Calculated properties

| Crystal | System | Method | Remark | Lu dopant solution energy vs. bixbyite Lu$_2$O$_3$ taken in and monoclinic ZrO$_2$ expelled [eV per Lu] | Vacuum-level step change ΔΔE_vac (doped minus undoped, dopant side minus opposite side) [eV] |
|---|---|---|---|---|---|
| freestanding ($\bar{1}$11)-oriented monoclinic ZrO$_2$ (P21/c) thin film with a thickness of 6 cation layers | bare, defects per 44 Å²: 2 Lu on Zr and 1 V_O, dopant position: cation layer 2 (surface = 1) | r2SCAN on r2SCAN+rVV10 geometries | not checked against measurements; includes a move of the O vacancy to the surface | 0.194 | -0.71 |